Calculated properties

tetragonal Ag$_2$LiSbTe$_4$ (I-42m, no. 121); MACE-MPA-0 (machine-learned potential); formation enthalpy: -0.2 eV/atom
CsHgTlCl6 (P312), +3% uniaxial strain along [11-20]; AM05; CBM effective mass: 0.89 m_0
orthorhombic SbTaO$_4$ (Cmc2$_1$, no. 36); PET-OMAD-S (machine-learned potential); isotropic shear modulus μ (Hill approximation): 25.93 GPa; Hill-averaged Young's modulus: 69.22 GPa; VRH Poisson's ratio: 0.335; longitudinal sound speed in the polycrystalline material: 3.746 km/s; isotropic aggregate V$_S$: 1.866 km/s; Debye characteristic temperature from elastic data: 261.0 K
orthorhombic Hf$_2$Nb$_3$MoN$_6$ (Amm2, no. 38), -3% (001) biaxial strain, out-of-plane dimension fixed; r²SCAN; density of states within about 0.4 eV of the Fermi energy: 0.320 states/eV per atom; elastic strain energy: 49.99 meV per atom; average in-plane stress (tensile positive): -26.20 GPa
CrPtF6 (P-1), on the lattice of CuPtF6; GGA-PBEsol; mean nearest-neighbor separation: 1.899 angstrom; average distance from the Cr site to its 6 nearest neighbors: 1.894 angstrom
Cu3Au-type TiPt$_3$, under uniaxial strain of -2% in the [110] direction; PBEsol+D3(BJ) (remark: doubtful); density of states within about 0.2 eV of the Fermi energy: 0.459 states/eV per atom; mean Fermi velocity ⟨v$_F$⟩: 2.579 10⁵ m/s
rhombohedral Lu$_3$RhO (R-3c, no. 167); GGA-PBEsol; theoretical VBM–CBM gap: 0.0 eV
triclinic C$_{10}$H$_4$Cl$_5$NO$_2$S (P-1, no. 2), uniaxially strained by -3% along [001], zero transverse strain; r2SCAN+D3(BJ); mean nearest-neighbor separation: 1.342 angstrom; distance from sulfur to the closest atom in its first coordination shell: 1.731 angstrom; longest S–X distance (X = first-shell neighbor): 1.774 angstrom